Task: estimate the LDA result for the (110) surface plane of carbon (C) (space group Fd-3m, no. 227) (13.8 Å film, hydrogen-capped).
Answer: ionization energy 3.2 eV

Q: What does r2SCAN give for a bromine-on-sulfur substitution (site 2 of 3) in ordered ZnS0.6Se0.4 (space group Cm, no. 8) (1 in 9) (remark: doubtful: it includes the strain energy of another functional's geometry)?
A: The substitution energy E_sub is 2.1 eV.

Q: What does PBE give for ordered Al0.5Ga0.5As0.25P0.25Sb0.5 (space group Pm, no. 6)?
A: The mean separation ⟨d⟩ between phosphorus and its 4 closest neighbors is 2.473 Å and the mean separation ⟨d⟩ between arsenic and its 4 closest neighbors is 2.533 Å.

Task: estimate the PBE result for the (010) surface of TiTaAl6 (space group C2/m) (5.7 Å film).
Answer: calculated band gap 0.0 eV

Task: estimate the r2SCAN+rVV10 result for a gallium-on-aluminum substitution (site 3 of 4) in TiMoAl4 (space group Amm2, no. 38) (1 in 24).
Answer: density of electronic states g(E) within roughly 0.4 eV on either side of the Fermi level 0.567 states/eV per atom

Q: What does PBEsol give for TaNb2WRu2 (space group P4mm, no. 99)?
A: The density of electronic states g(E) within roughly 0.4 eV on either side of the Fermi level is 0.867 states/eV per atom.

Q: What does PBE give for ordered TiTa0.5Nb0.5MoSi6 (space group C2, no. 5)?
A: The density of electronic states g(E) within roughly 0.4 eV on either side of the Fermi level is 0.326 states/eV per atom.

Task: estimate the PBE result for a neutral vacant boron site in Na3BN2 (space group P2_1/c, no. 14) (24-atom cell).
Answer: calculated largest energy gap near the Fermi level 1.198 eV and calculated gap between the highest occupied and lowest unoccupied levels 0.069 eV

Task: estimate the r2SCAN result for an arsenic-on-selenium substitution (site 1 of 3) in Zn6S2Se3Te (space group P3m1, no. 156) (1 in 9).
Answer: lattice parameter a 3.977 Å, length of lattice vector c 19.74 Å, average distance from the impurity site to the 4 nearest atoms 2.383 Å and atomic volume change ΔΩ/Ω0 -0.222 %

Task: estimate the LDA result for a sheet of PbSnO2 (space group P21/m) (1 layer).
Answer: electron affinity (EA) 2.3 eV

Task: estimate the LDA result for a cadmium-on-silver substitution (13-fold site) in Ag2NiSn (space group P4/nmm, no. 129) (6.25% Cd).
Answer: density of electronic states g(E) within roughly 0.4 eV on either side of the Fermi level 0.457 states/eV per atom

Q: What does PBEsol give for a phosphorus-on-sulfur substitution (site 2 of 4) in a sheet of Sn3S4Se2 (1 in 12)?
A: The substitution energy E_sub is 2.1 eV.

Q: What does optB86b-vdW give for Ru2CoPt4Ge2Si2 (space group P3m1, no. 156) (remark: doubtful: it includes the strain energy of another functional's geometry)?
A: The excess enthalpy over a mechanical mixture of P3m1 Ru2Co5Ge2Si2 and P3m1 Ru2Pt5Ge2Si2 is 33.63 meV/atom.

Q: What does HSE06@PBE give for the (11-20) surface of AlGaN2 (space group P3m1) (7.9 Å film)?
A: The ionization energy is 6.6 eV.

Task: estimate the revPBE result for the (001) surface of TiSiGe (space group P2/c) (4.2 Å film).
Answer: E_vac − EF 3.5 eV

Task: estimate the rSCAN result for ordered Mg0.25Cd0.25Hg0.25Zn0.25Te (space group I-4, no. 82) (remark: doubtful: it includes the strain energy of another functional's geometry).
Answer: heat of formation -0.6 eV/atom

Task: estimate the optB88-vdW result for the (11-20) surface plane of ordered In0.4Ga0.6As (space group R3m, no. 160) (4.1 Å film).
Answer: electron affinity (EA) 3.6 eV

Task: estimate the MACE-MPA-0+D3(BJ) (machine-learned potential) result for an aluminum-on-zinc substitution in BeZnO2 (space group P3m1, no. 156) (1 in 9).
Answer: substitution energy E_sub -3.2 eV

Q: What does PBE give for a neutral oxygen interstitial in aluminium nitride (AlN) (space group I4/mmm, no. 139) (under -2% of biaxial strain in the (001) plane, 32-atom cell, N-rich) (remark: doubtful)?
A: The defect formation enthalpy ΔHf is 3.2 eV.

Q: What does PBEsol give for the (11-20) surface plane of ordered Ge0.5Sn0.5C (space group R3m, no. 160) (6.8 Å film)?
A: The E_vac − EF is 4.3 eV.

Task: estimate the PBEsol result for the (010) surface plane of ordered GaP0.25As0.75 (space group Cm, no. 8) (10.1 Å film).
Answer: ionization energy 5.0 eV

Task: estimate the PBEsol result for ordered RuTe0.5Se1.5 (space group P2_1, no. 4).
Answer: bulk modulus 150 GPa

Task: estimate the PBE result for a 2D sheet of ordered GaTe0.5Se0.5 (space group R3m, no. 160) (1 layer) (remark: doubtful).
Answer: ionization energy 5.1 eV

Q: What does PBEsol give for ordered Al0.625In0.125Ga0.25P0.75As0.25 (space group P1, no. 1)?
A: The heat of formation is -0.4 eV/atom.